Simulation summary

DFT-PBEsol predicts that the band of the O-C stretch of CH2 bonded to C and O (mixed with the bend of OH bonded to Si; the higher in wavenumber of 2 such; one mode per cell) at the reacting site after the step O-HfCl3* + glycol → O-HfCl2(OCH2CH2OH)* + HCl (earlier: HfCl4 binds at O-H and loses Cl as HCl) on α-cristobalite SiO2(101) with 4.9 single silanols per nm² (1.6 nm² cell) (remark: not checked against measurements; another conformer than in r2SCAN+rVV10; the product may have lower forms; rough, from few k-points) has a sum of the two in-plane components of the infrared intensity per cell of 92 km/mol.